Calculated properties

When PdMg4 [Ccce] is calculated with PET-OMat-S (machine-learned potential), the minimum optical phonon frequency ω_min at the Γ point (imaginary modes negative) is 57.02 cm-1. We ran DFT-PBEsol on Ru3CoNi4 [P2/m] (+3.38% shear strain between [001] and [010]) and found that its magnetic moment is 0.35 μ_B/atom. We ran vdW-DF on RuNiSi4 [R-3m] (at 2.5 GPa) and found that its near-Fermi-level density of states (DOS, window half-width ≈ 0.2 eV) is 0.344 states/eV per atom. When Bi2P2Se3 [R-3m] is calculated with PET-MAD-S 1.6 (machine-learned potential) (remark: doubtful: it relaxed to a cell whose proportions differ from the given one's by over 8%), the Voigt–Reuss–Hill shear modulus is 9.28 GPa, the Hill-averaged Young's modulus is 24.84 GPa, the elastic constant C11 is 58.74 GPa, the elastic constant C12 is 37.07 GPa, the elastic constant C13 is 15.78 GPa and the elastic constant C33 is 21.26 GPa.